DFT results

Ag_2 adsorbed on the (2×1) O/W(110) surface with 0.50 ML O in triply coordinated sites, lowest flat-lying form / r²SCAN+rVV10 / shortest Ag-Ag internuclear distance in the cluster 2.80 Å / closest contact with a surface W atom 2.80 Å / sum of the Bader charges of the cluster atoms -0.04 e / μ$_{spin}$(cluster), Hirshfeld 0.0 μ_B / adhesion energy relative to the free cluster frozen in its supported geometry (positive = bound) 3.66 eV